o-HfO2 [No. 29], pair made of a titanium-for-hafnium substitution and a hydrogen interstitial, charge +1, C1 symmetry, local vibrational mode: the 3rd highest of 3, a bend or wag of H across its bond to O | PBEsol at r2SCAN's lattice | harmonic wavenumber ν̃ 869 cm-1